Computed values

At the hybrid DFT (HSE06) level, Ge5SSe3Te (space group R3m) (+1% biaxial strain in the (0001) plane) shows a volume of 24 Å3/atom.

According to MGGAC, BaCaSn3O8 (space group Cm) has a mh* (harmonic average over directions) of 2.664 m0.